Computed values

According to r2SCAN+SOC, monoclinic Ca6Au5Cu (C2/m) has a density of electronic states g(E) within roughly 0.4 eV on either side of the Fermi level of 0.573 states/eV per atom.
According to HSE, Ag replacing Cu (next to 10 Cu and 2 Ir) in cubic IrCu7 (Fm-3m) (substitution level 1/28) has a density of electronic states g(E) within roughly 0.4 eV on either side of the Fermi level of 0.318 states/eV per atom.
According to optPBE-vdW, Sc4Pt2AgCu (R-3m) has a density of electronic states g(E) within roughly 0.4 eV on either side of the Fermi level of 0.727 states/eV per atom.
According to GGA-PBEsol, Al replacing Pt in cubic MgHfPtZn (F-43m) (Al doping level: 25%) has a density of electronic states g(E) within roughly 0.4 eV on either side of the Fermi level of 0.337 states/eV per atom.
According to r²SCAN, a neutral O vacancy in Sr3MgO (Pm-3m) (40-atom cell) has a density of electronic states g(E) within roughly 0.4 eV on either side of the Fermi level of 0.724 states/eV per atom.
At the HSE level, hexagonal Ni2Sn3 (P63/mmc) shows a density of electronic states g(E) within roughly 0.4 eV on either side of the Fermi level of 0.255 states/eV per atom.
According to r2SCAN+SOC, Sb replacing Te in monoclinic Mo2ReS5Te (Cm) (substitution level 1/4) has a density of electronic states g(E) within roughly 0.4 eV on either side of the Fermi level of 0.262 states/eV per atom.
According to r2SCAN+SOC, a neutral Zr-site vacancy in cubic Zr3InB (Pm-3m) (supercell size: 35 atoms) has a density of electronic states g(E) within roughly 0.4 eV on either side of the Fermi level of 0.538 states/eV per atom.
According to r2SCAN+SOC, a neutral Ag-site vacancy in tetragonal Ca3Pd2Ag (P4/mmm) (supercell size: 24 atoms) has a density of electronic states g(E) within roughly 0.4 eV on either side of the Fermi level of 0.387 states/eV per atom.
At the GGA-PBEsol level, hexagonal MgHfNi (P-62m) shows a density of electronic states g(E) within roughly 0.4 eV on either side of the Fermi level of 0.805 states/eV per atom.
According to BEEF-vdW, Si replacing Ge in orthorhombic Fe2Pt5Ge (Pbam) (substitution level 1/4) has a density of electronic states g(E) within roughly 0.4 eV on either side of the Fermi level of 0.936 states/eV per atom, a net μ_spin per cell of 0.001 μB and a largest on-site spin moment of 3.047 μB.
At the rev-vdW-DF2 level, Lu replacing Y in orthorhombic La3YSb4 (Cmmm) (substitution level 1/4) shows a density of electronic states g(E) within roughly 0.4 eV on either side of the Fermi level of 0.183 states/eV per atom.
According to r²SCAN, a neutral Pt-site vacancy (site 6 of 7) in monoclinic Pt11In5 (P2/m) (supercell size: 32 atoms) has a density of electronic states g(E) within roughly 0.4 eV on either side of the Fermi level of 0.416 states/eV per atom.
At the r²SCAN level, tetragonal FeCo2 (P4/mmm) shows a density of electronic states g(E) within roughly 0.4 eV on either side of the Fermi level of 0.648 states/eV per atom, a spin polarization P close to the Fermi level of -59.03 % and a largest on-site spin moment of 3.019 μB.
At the GGA-PBEsol level, hexagonal Mg14CuAl (P-6m2) shows a density of electronic states g(E) within roughly 0.4 eV on either side of the Fermi level of 0.353 states/eV per atom.
At the BEEF-vdW level, tetragonal Ta2Ni3 (P4/nmm) shows a density of electronic states g(E) within roughly 0.4 eV on either side of the Fermi level of 0.530 states/eV per atom.
At the r2SCAN-L level, a neutral Ga-on-Ti antisite in hexagonal TiMo2GaC2 (P63/mmc) (supercell size: 48 atoms) shows a density of electronic states g(E) within roughly 0.4 eV on either side of the Fermi level of 0.451 states/eV per atom.
According to r2SCAN+SOC, Ta2AlC MAX phase (P63/mmc) has a density of electronic states g(E) within roughly 0.4 eV on either side of the Fermi level of 0.290 states/eV per atom.
According to HSE, Y8Pt3PSe4 (R-3m) has a density of electronic states g(E) within roughly 0.4 eV on either side of the Fermi level of 0.528 states/eV per atom.
At the GGA-PBEsol level, orthorhombic Hf2PtSi3 (Fmmm) shows a density of electronic states g(E) within roughly 0.4 eV on either side of the Fermi level of 0.324 states/eV per atom.
According to GGA-PBEsol, Bi replacing Mo (site 2 of 6) in trigonal Nb2Mo6CN7 (P3m1) (Bi doping level: 4.17%) (remark: doubtful: the cells may differ in a second way, such as a distortion that only some of them made, so their differences needn't come from the stated change) has a density of electronic states g(E) within roughly 0.4 eV on either side of the Fermi level of 0.328 states/eV per atom.
According to AM05, Zn substituting for Fe in FeCo2Pt (P4/mmm) (25% Zn) has a density of electronic states g(E) within roughly 0.4 eV on either side of the Fermi level of 1.147 states/eV per atom, a spin polarization P close to the Fermi level of -47.58 %, a net μ_spin per cell of 22.12 μB and a largest on-site spin moment of 2.717 μB.
At the vdW-DF level, a neutral Y-site vacancy (next to 4 Pt and 12 Zn) in monoclinic Y3Pt2Zn9 (C2/m) (supercell size: 28 atoms) shows a density of electronic states g(E) within roughly 0.4 eV on either side of the Fermi level of 0.488 states/eV per atom.
At the r2SCAN+rVV10 level, Ge replacing Ga in cubic Mn2CoGa (F-43m) (substitution level 1/8) shows a density of electronic states g(E) within roughly 0.4 eV on either side of the Fermi level of 0.358 states/eV per atom, a spin polarization P close to the Fermi level of 18.22 %, a net μ_spin per cell of 65.01 μB and a largest on-site spin moment of 3.609 μB.